First-principles data

r2SCAN gives an O atom (bonded to 4 In and 1 Zn; 3.34 Å from the defect) at an O vacancy holding two H (charge +2; as one H on metal and a hydroxyl; the missing O was bonded to 2 In and 1 Zn; nearest metals Zn at 1.8 Å, In at 2.2 Å, In at 2.5 Å, In at 3.4 Å and In at 3.4 Å) in amorphous In-Zn-O with In:Zn = 5:1 (remark: such values missed their lab check; a learned potential made the glass) a quadrupole coupling C_Q of ¹⁷O of -1.69 MHz and a field-gradient asymmetry η of 0.43.